DFT results

- thortveitite-type Cd2V2O7, interstitial hydrogen atom: the study of a defect in HSE06 (on r2SCAN's structures) HSE06 donor ionisation energy of interstitial hydrogen (level below E_C) 1.35 eV, deepest defect energy level above the VBM or below the CBM, whichever is closer (DFT-HSE06) 1.35 eV
- trigonal LaF3 [P-3c1], interstitial hydrogen atom: the study of a defect in HSE06 (on r2SCAN+rVV10's structures) HSE06 donor ionisation energy of interstitial hydrogen (level below E_C) 3.66 eV, E_A − E_VBM of the defect (HSE06) 6.14 eV, deepest defect energy level above the VBM or below the CBM, whichever is closer (DFT-HSE06) 3.66 eV